DFT-HSE06 run on model 4 of SiO2 on polar 4H-SiC surfaces, C atom (bonded to 4 Si at 1.88 to 1.90 Å; 2.6 Å from the defect's centre; 1.4 Å into the 4H-SiC from the interface at the Si face (0001) of 4H-SiC) at a C dangling bond (backed by three Si, a C adatom on the hollow site) (charge +1; 0.3 Å into the amorphous SiO2 from the interface at the Si face (0001) of 4H-SiC) in a stack (remark: one small model of the interface) finished: IAO atomic charge of carbon in the electronic ground state = -1.05 e